Simulation summary

Calculations on Ni(dmap)2 adsorbed on Ni-terminated δ-Ni2Si(100) (axes b < a < c) precovered with 5.1 I per nm² (1.57 nm² cell, dmap: 1-dimethylamino-2-propoxide) with rev-vdW-DF2 yield a net adsorbate charge (Bader partitioning of the electron density) of 0.35 e, an adsorption-induced work function change of -1.15 eV and a maximum harmonic vibrational wavenumber of the adsorbate of 3058 cm^-1. Calculations on gaseous Ru(CO)3(N2)⁻ (doublet, anion of: tricarbonyl(dinitrogen)ruthenium) with ωB97X-D3(BJ) yield an E_ZPE of 0.856 eV. With harmonic transition-state theory on rev-vdW-DF2, we obtain for TiF₂(ad) + H(ad) → TiF(ad) + HF(ad) on TiSi₂(021) (C49 phase, Si termination, a < c < b) (remark: this method missed its lab check on barriers; the surface itself rearranges; the saddle is only one stage's, and another may be higher; DFT didn't follow the whole path) a log10 of the forward rate constant in s⁻¹ at 200 °C, per site at unit coverages of -4.4, a log10 of the forward rate constant in s⁻¹ at 300 °C, per site at unit coverages of -1.2 and a log10 of the forward rate constant in s⁻¹ at 400 °C, per site at unit coverages of 1.0. Calculations on the aqueous oxidation of the Si-Si bond of Si(OSiH3)2(SiH3)-SiH3 (a cluster model of silicon under its native oxide) by H2O2 (3 additional explicit water molecules, 1 M etchant, stepwise oxidation) with r2SCAN-D4/SMD//B3LYP-D4 (remark: this method missed its lab check; the change with temperature is unreliable) yield a log10 of the reaction rate per bond in 1/s from the Eyring equation at 80 °C with 1 M etchant of 2.4. Calculations on the reactant complex (RC) of the protolysis Ga(CH₃)₃(g) + H₂O₂(g) → Ga(CH₃)₂(OOH)(g) + CH₄(g) (multiplicity: singlet) with r2SCAN-D4//ωB97X-D3(BJ) (remark: not checked against measurements) yield a H − H(separated reactants) at 298 K of -45.6 kJ mol⁻¹. With r2SCAN, we obtain for an O atom (bonded to 1 Ga and 2 Zn; 2.81 Å from the defect) at interstitial H (charge -1; as a hydroxyl; nearest metals In at 2.6 Å, In at 2.7 Å, In at 2.8 Å, In at 2.8 Å and Zn at 3.1 Å) in amorphous mixed oxide of indium, gallium and zinc in the atomic proportions 4:2:3 (remark: not checked against measurements; a learned potential made the glass; it may ionize in a larger cell; metals trap two of the electrons, and in HSE06 such forms are almost never as stable as charge +1; includes a lasting rearrangement of the glass; without the cell's charged background, about 0.2 eV higher per unit of positive charge; with the core hole its sign may differ) a ΔE_B(O 1s, initial state) with respect to the pristine-film O average of -0.21 eV and an initial-state oxygen 1s core-electron binding energy minus that of the same atom without the defect of -0.12 eV. Calculations on the reaction Mo(C6H6)2 → Mo(C6H6)* + C6H6 on SiOCH model surface of methylated a-SiO₂ (2.8 Si-CH₃/nm², 1.4 OH/nm²) (1.45 nm² surface unit cell, gas-phase pressure of 10 Pa) with transition-state theory on ωB97M-V//r2SCAN+rVV10 (remark: r2SCAN+rVV10 missed its lab check on sticking probabilities; a lower path may exist; an upper limit; from a constrained structure, not a true saddle; one patch of a glass that a learned potential made; the slab may have a lower form; with estimated vibrations) yield a decadic logarithm of the rate coefficient in s⁻¹ for reaction out of the adsorbed state at 250 °C of -2.4. With r2SCAN, we obtain for fcc-Rh(111)/O/fcc-Rh(111) with an interfacial O areal density of 3.6 nm⁻² (written bottom/top, close-packed rows ∥, the two leads aligned with each other) (remark: an idealized interface) a Bader charge per area on the O (positive = electron loss) of -2.8 e/nm². Calculations on the aqueous equilibrium [NbO(OH)3(H2O)2] + NO3⁻ + H⁺ ⇌ [NbO(NO3)(OH)2(H2O)2] + H2O (ligand, in any protonation state: nitrate) with ωB97M-V/SMD//B3LYP-D4 with no outer waters and a literature proton hydration energy (remark: not checked against measurements, and ωB97M-V/SMD's mean absolute error on binding constants is 8.1 log units) yield a log10 equilibrium constant (25 °C) of -0.1 and a Δ_rG° at 25 °C of 0.4 kJ mol⁻¹. Calculations on Y-doped antipolar orthorhombic Pbca Hf₀.₅Zr₀.₅O₂ with 6.25% Y on the cation sites and 1.56% charge-compensating O vacancies on the O sites (+2% biaxial strain relative to the polar phase's (001) plane, lowest-energy orientation for this phase, one Hf₁₅Zr₁₅Y₂O₆₃ SQS cell) with r2SCAN+rVV10 (remark: not checked against measurements) yield a calculated E_g (counting any defect levels) of 4.0 eV. Calculations on a free pair of neutral manganese and ruthenium atoms (lowest state found, E(AB) − E(A) − E(B)) with scalar-relativistic CCSD(T) (remark: not checked against measurements) yield an interatomic potential energy U(r) at r = 0.3 Å of 7243.4 eV, an interatomic potential energy U(r) at r = 0.35 Å of 4848.8 eV, an interatomic potential energy U(r) at r = 0.4 Å of 3381.1 eV, an interatomic potential energy U(r) at r = 0.45 Å of 2418.5 eV, an interatomic potential energy U(r) at r = 0.5 Å of 1773.1 eV and an interatomic potential energy U(r) at r = 0.7 Å of 533.8 eV. Calculations on w-ZnO:Mg with Mg at 75% of cation sites (fully relaxed Mg₃₆Zn₁₂O₄₈ supercell, one special quasi-random structure) with HSE06 (remark: not checked against measurements) yield a thickness-mode electromechanical coupling coefficient kt² of 20.0 %. With PBE0-D3(BJ), we obtain for gaseous RhCp(CO)(NCMe) (NCMe: acetonitrile) a closest Rh-C separation between the central atom and its ligands of 1.819 angstrom, a maximum Rh-C distance between the central atom and its ligands of 2.300 angstrom, a Rh-N internuclear separation (center-ligand) of 1.976 angstrom, an intrinsic atomic orbital charge on the central Rh of 0.52 e and a QTAIM atomic charge q(Rh) at the central atom of 0.51 e. With PBEsol on HSE06 geometries, we obtain for the mean line of the regular O atoms inside the orthorhombic HfO2 in a stack of (100)-oriented orthorhombic HfO₂ on amorphous SiO₂ (remark: one small model of the interface) an atom-to-atom standard deviation σ of the O 1s chemical shift (initial state) of 0.20 eV. Calculations on the reaction HfCl4 → HfCl3* + Cl* at a full inhibitor layer of benzotriazole (bound by benzotriazole → C6H5N3*; 2.0 per nm²), less one molecule per cell, on clean tungsten (110) surface (1.48 nm² surface unit cell, gas-phase pressure of 10 Pa) with transition-state theory on rev-vdW-DF2//r2SCAN+rVV10 (remark: not checked against measurements; with estimated vibrations) yield an Arrhenius activation energy of the surface reaction starting from the adsorbed state at 250 °C of 0.47 eV, a decadic logarithm of the rate coefficient in s⁻¹ for reaction out of the adsorbed state at 250 °C of 8.6, a base-10 logarithm of the reverse rate coefficient in s⁻¹ at 250 °C of 12.5 and a log₁₀ of the forward reaction rate per surface site (s⁻¹) at 250 °C, back reaction ignored of 4.1. With optB88-vdW//rev-vdW-DF2, we obtain for AlH₂(hfac)/Cu(111) (hfac: hexafluoroacetylacetonate) (remark: the same calculation in rev-vdW-DF2 missed its lab check; a bond is so stretched that an adsorbate may be little more than its pieces) an adsorption energy, with more negative values meaning stronger binding of -1.37 eV and an E_f [Al(s)/H₂O(g)/CH₄(g)/HF(g)/H₂(g) references] of 6.94 eV. Calculations on a S substitutional in diamond cubic Si (charge +1, spin 1/2, about C3v symmetry, nucleus: Si with 4 Si at 2.36 to 2.37 Å, 8.06 Å from the atom with the most spin, mean of 3 alike) with DD-PBE0 on HSE06 geometries yield a net spin within the atom's Voronoi cell of 0.005 electrons. With ωB97M-V//ωB97X-D3(BJ), we obtain for the gas-phase dissociation Zr(OtBu)⁺ → Zr + OtBu⁺ (rearranged) (remark: not checked against measurements; an atom's spin-orbit lowering may be too small) a 0 K dissociation energy of 4.85 eV. Calculations on the gas-phase dissociative electron attachment e⁻ + dmamp → (CH3)2NCH2C(O)CH3 + CH3⁻ (parent molecule: 1-dimethylamino-2-methyl-2-propoxyl radical) with B2GP-PLYP-D3(BJ)//ωB97X-D3(BJ) (remark: not checked against measurements) yield a thermochemical threshold at 0 K of 0.04 eV. Calculations on the Si–N scission reaction between F⁻ and a water-solvated silicon nitride cluster (Si(NH₂)₂F-NH₂) (3 extra explicit H2O, [etchant] = 1 M, associative alternative to the lowest pathway found) with LC-ωPBE-D3(BJ)/SMD//B3LYP-D4 (remark: this method missed its lab check; ωB97M-V's Si-N barriers are far below those from measured etch rates) yield a ΔG‡(25 °C, largest rise from reactants or any earlier minimum) of 87.3 kJ mol⁻¹. With RPBE ΔSCF on r2SCAN+rVV10 geometries, we obtain for a surface Ru atom (bonded to 9 Ru, and to F of the adsorbate; level with the adsorbate-free surface's top heavy atom; one of 4 alike) beside intact adsorbed MoF6 on adsorbate-free Ru(0001) (adsorbed at an areal density of 0.99/nm²) (remark: its lab check passed, but had no case like this; at best metastable, as a reacted form is lower) a Ru 3d5/2 BE (vs. E_F, one-point calibration to experiment) of 279.78 eV and a Ru 3d5/2 binding energy shift relative to the substrate peak of -0.22 eV. With LDA on rescaled PBEsol geometries, we obtain for the ledge along [010] on the (100) surface terminated by the Al layer of cubic intermetallic NiAl (#221) (unreconstructed single-layer step, vicinal (301) surface, terrace width 8.6 Å, most stable edge termination in PBEsol at mid-range chemical potentials, lowest-coordinated atom 8-fold Al, deficit of 0.5 Al atoms per period relative to bulk plus terraces) (remark: the same calculation in r2SCAN+rVV10 missed its lab check; not converged with the slab's thickness or the k-mesh) a ledge energy per edge period with μ at the mean of its pure-element bounds of 58 meV, a step line energy at the midpoint of the chemical potential range bounded by the pure elements of 20.5 meV/Å, a nickel-rich step-edge formation energy per repeat (μ_Ni at its pure-element value) of -297 meV and an aluminum-rich step-edge formation energy per repeat (μ_Al at its pure-element value) of 413 meV. With HSE06, we obtain for molybdenum ad-atom on a free-standing single sheet of hexagonal BN (remark: such sites, shapes and spins missed their lab check) a total spin magnetisation (q = +1) of 5 μB, a shortest Mo–N bond length, charge state +1 of 2.22 angstrom, a Bader net charge on molybdenum in charge state +1 of 0.81 e, a total spin magnetisation (q = 0) of 6 μB, a shortest Mo–B bond length, charge state 0 of 3.97 angstrom and a Bader net charge on molybdenum in charge state 0 of 0.03 e. With transition-state theory on optB88-vdW//r2SCAN+rVV10, we obtain for the reaction [C5H7O2]* + Mo(C6H6)2 → [C5H7O2]Mo(C6H6)* + C6H6 at a full inhibitor layer of acetylacetone (enol) (bound by Hacac → C5H7O2* + ½ H2; 3.4 per nm²) on pristine (100) surface of TiN (1.78 nm² surface unit cell, gas-phase pressure of 10 Pa) (remark: not checked against measurements; a higher saddle may lie on the way; a spectator ligand has slipped on or left its metal; an unconfirmed saddle; with estimated vibrations) a base-10 logarithm of the reverse rate coefficient in s⁻¹ at 250 °C of -11.8. Calculations on monoclinic (P21/c) ZrO2 with Al on 6.25% of the cation sites, Sc on 6.25% of the cation sites and compensating vacancies on 3.12% of the O sites (stress-free, one quasi-random Zr28Al2Sc2O62 cell) with HSE06 (remark: not checked against measurements) yield an ε_∞ (mean) of 4.36. With B2GP-PLYP-D3(BJ)//ωB97X-D3(BJ), we obtain for the gas-phase dissociative electron attachment e⁻ + InO(OH) → InO⁻ + OH (remark: not checked against measurements) a thermochemical threshold at 0 K of 0.69 eV. Calculations on the fourth intermediate in the aqueous cleavage of the Si-N bond of Si(NH2)2(OH)-NHSiH3 (a cluster model of silicon nitride) by water (helped by H2SO4) (3 further explicit waters, etchant at 1 mol/L, its parts already together, associative path; at this point: adduct) with ωB97M-V/SMD//B3LYP-D4 yield a WBI of the Si–N bond to the leaving group of 0.46, an IAO charge on the central Si atom of 1.79 e and an IAO-derived partial atomic charge on the N being displaced of -0.94 e. With r2SCAN, we obtain for a complex of an As monovacancy and an Al monovacancy in B3 AlAs (lowest-energy configuration for each charge state) (remark: not checked against measurements) a trap level E_t − E_v (0/−2) of 0.91 eV, a shift per unit pressure of the (0/-2) defect level measured from the valence band edge, E_T − E_V of -81 meV/GPa and a pressure coefficient of the energy separation from the (0/-2) level up to the CBM of 61 meV/GPa. Calculations on a free pair of neutral palladium and lutetium atoms (lowest state found, classical two-body scattering using the repulsive portion of V(R), COM collision energy) with scalar-relativistic PBE0 (remark: not checked against measurements) yield a diffusion cross-section Q⁽¹⁾ at E = 100 eV of 4.79 Å², a diffusion cross-section Q⁽¹⁾ at E = 300 eV of 3.20 Å², a diffusion cross-section Q⁽¹⁾ at E = 1000 eV of 1.91 Å² and a diffusion cross-section Q⁽¹⁾ at E = 3000 eV of 1.08 Å². Calculations on Sr on C's site in C (Fd-3m) (charge -1, 1 unpaired electron, no free-carrier scattering, 1e20 defects/cm³) with r2SCAN + T-matrix and Boltzmann transport (remark: this method missed its lab check on dopants that give free carriers; leaves out scattering by the defect's spin or reorientation; its structure depends on the supercell's size) yield a mode-averaged phonon-defect scattering rate at ν = 4 THz of 920 ns⁻¹, a mode-averaged phonon-defect scattering rate at ν = 6 THz of 110 ns⁻¹, a mode-averaged phonon-defect scattering rate at ν = 8 THz of 42 ns⁻¹, a mode-averaged phonon-defect scattering rate at ν = 12 THz of 85 ns⁻¹, a mode-averaged phonon-defect scattering rate at ν = 16 THz of 160 ns⁻¹ and a mode-averaged phonon-defect scattering rate at ν = 24 THz of 150 ns⁻¹. With B2GP-PLYP-D3(BJ)//ωB97X-D3(BJ), we obtain for the gas-phase dissociative ionization e⁻ + GeCl3(OH) → GeCl3⁺ + OH + 2 e⁻ (remark: not checked against measurements) a thermochemical threshold at 0 K of 12.61 eV. With DD-PBE0 on HSE06 geometries, we obtain for an As monovacancy in zinc-blende AsGa (charge +2, spin 1/2, about C3v symmetry, nucleus: Ga with 4 As at 2.45 to 2.48 Å, 3.82 Å from the atom with the most spin, mean of 3 alike) (remark: this charge is never the stable one) a net spin within the atom's Voronoi cell of 0.007 electrons.